Calculated properties

crystal	system	theory	remark	result
a 3-atom Ta cluster on TiN(111), with a full layer of NH in the places of the next N	lowest form found, including any reaction with the surface	RPBE	the same calculation in r2SCAN+rVV10 missed its lab check; it reacts with the surface, and a lower structure may well be missing; an idealized termination	E_b/n relative to isolated adatoms (positive = attractive) -0.49 eV; E/atom above the bulk metal 0.41 eV; E_bind per atom, free-atom reference (positive = stable) 7.06 eV
supported Ti_4 cluster on a single layer of MoS2	most stable structure located, not reacted with the substrate	rev-vdW-DF2	the same calculation in r2SCAN+rVV10 missed its lab check; rests on an intact structure that is metastable against reacting with the surface	E_b/n relative to isolated adatoms (positive = attractive) 1.23 eV; detachment energy of one atom to an isolated adatom 0.80 eV; E/atom above the bulk metal 1.43 eV; E_bind per atom, free-atom reference (positive = stable) 3.95 eV; splitting energy into 2-atom + 2-atom adsorbed clusters 2.36 eV
Cu_4/SiO2(101) (α-cristobalite, 4.9 NH2 nm⁻²)	most stable structure located, not reacted with the substrate	HSE06+D3(BJ)//r2SCAN+rVV10	the same calculation in r2SCAN+rVV10 missed its lab check; may include a change of the surface itself; the surface is metastable, as it has a lower form; the flat form isn't level	E_b/n relative to isolated adatoms (positive = attractive) 1.20 eV; E_bind per atom, free-atom reference (positive = stable) 1.92 eV; splitting energy into 2-atom + 2-atom adsorbed clusters 0.89 eV
Ti_6/α-Al2O3(0001) (clean surface)	most stable structure located, not reacted with the substrate	HSE06+D3(BJ)//r2SCAN+rVV10	the same calculation in r2SCAN+rVV10 missed its lab check; the program warned about an electronic state; the flat form isn't level	E_b/n relative to isolated adatoms (positive = attractive) 0.48 eV; E_bind per atom, free-atom reference (positive = stable) 3.85 eV; splitting energy into 4-atom + 2-atom adsorbed clusters 0.79 eV